First-principles data

HSE06+D3(BJ) run on monoclinic HfTiSe4 (C2/m), freestanding sheet, 2-layer slab finished: computed smallest direct gap = 0.590 eV
r2SCAN+rVV10 run on orthorhombic iron diantimonide (Pnnm), (010) face, 9.6 Å thick film finished: density of states within about 0.2 eV of the Fermi level = 0.557 states/eV per atom, spin polarisation near the Fermi level = -11.49 %, largest spin moment on one atom = 2.357 μB
HSE06 run on rhombohedral Sc2Ru3Co (R-3m) finished: density of states within about 0.4 eV of the Fermi level = 0.470 states/eV per atom, spin polarisation near the Fermi level = -19.64 %, largest spin moment on one atom = 1.914 μB
PBEsol run on hexagonal Ca2Mg3Ir (P6_3/mmc), Na replacing Ca (NaCa), 1 out of 12 finished: substitution energy = 0.67 eV
r²SCAN run on rhombohedral Ca3LaAl8 (R3m), Ta replacing Ca (TaCa) (next to 12 Al, 3 Ca and 1 La), 8.33% Ta substitution finished: lattice constant a = 5.627 Å, lattice constant c = 27.61 Å, mean distance from the doped site to its 16 nearest neighbours = 3.244 Å, change in volume per atom = -2.357 %
HSE06 run on orthorhombic WSnS4 (Pmmn), freestanding sheet, 2-layer slab finished: computed band gap = 0.00 eV
PBEsol run on Sr3Hg2SnGe (C2/c) finished: computed band gap = 0.00 eV
r2SCAN-L run on tetragonal Ru3CoAl4 (P4/mmm), Pt replacing Co (PtCo), 1 out of 4 (remark: doubtful: it includes the strain energy of another functional's geometry) finished: substitution energy = -1.10 eV
r2SCAN+D3(BJ) run on monoclinic KLa2TaO6 (C2/m), neutral O vacancy (VO) (site 4 of 4), 40 atoms per supercell, pure elements as reference (remark: doubtful: it includes the strain energy of another functional's geometry) finished: defect formation energy = 6.54 eV
PBEsol run on tetragonal MgIrZn2 (I4/mmm) finished: volume = 14.2 Å³ per atom
PBEsol run on K2AgVCl6 (P-3m1), (10-10) surface, 17.8 Å film finished: work function = 4.47 eV
HISS run on AcSCl (F-43m), (110) surface, 22.1 Å film finished: computed smallest direct gap = 4.538 eV
PBEsol run on Ta4Co3 (P6/mmm), neutral B interstitial, 28-atom cell finished: density of states within about 0.4 eV of the Fermi level = 0.922 states/eV per atom
LDA run on ScSbO4 (P21/c), (001) surface, 7.9 Å film finished: electron affinity = 4.90 eV
MACE-MPA-0 (machine-learned potential) run on rhombohedral Zr4C3P (R-3m) finished: volume = 14.3 Å³ per atom
HISS run on Ti6C5, (110)-oriented film, approx. thickness 9 Å, Nb instead of the outermost Ti finished: density of states within about 0.2 eV of the Fermi level = 0.278 states/eV per atom, spin polarisation near the Fermi level = 20.20 %, largest spin moment on one atom = 0.250 μB